monoclinic Li2ZrS3 [C2/m, monoclinic], (001)-oriented surface, against: Si; band alignment (HSE06, as a correction to r2SCAN+rVV10) (remark: about 1.3 eV less on a face of like energy); barrier for electrons from silicon by HSE06: 1.75 eV